Computed values

Within r²SCAN+U (on a learned potential's structures, which DFT didn't relax again where its forces were small, with any size correction from that potential's own relaxations), La2Ti2O7 pyrochlore (ion: O, by: vacancy, directions: 3) is found to have an E_m (O vacancy, 3D) of 0.39 eV.